Simulation summary

Compound, Symmetry, System, Method, Remark, Result
YSc2N3, P-3m1, interstitial Y, r2SCAN with HSE06 band edges, further charges may be stable, transition level above valence band (+3/+2) 0.90 eV; transition level below conduction band (+3/+2) 0.01 eV; transition level above valence band (+2/+1) 0.91 eV; transition level below conduction band (+2/+1) 0.00 eV; transition level above valence band (+1/0) 0.91 eV; transition level below conduction band (+1/0) 0.00 eV
ScInTe3, Cmc21, Mg on In's site, HSE06, -, transition level above valence band (0/-1) 0.03 eV; transition level below conduction band (0/-1) 1.13 eV
MgZrIrIn, F-43m, In vacancy, HSE06, -, transition level above valence band (0/-1) 0.00 eV; transition level below conduction band (0/-1) 1.10 eV; transition level above valence band (-1/-2) 0.03 eV; transition level below conduction band (-1/-2) 1.07 eV; transition level above valence band (-2/-3) 0.07 eV; transition level below conduction band (-2/-3) 1.04 eV
stannite-type InZn2CuSe4, -, Sn-for-In substitution (Sn_In), r2SCAN with HSE06 band edges, -, transition level above valence band (+1/0) 1.21 eV; transition level below conduction band (+1/0) 0.22 eV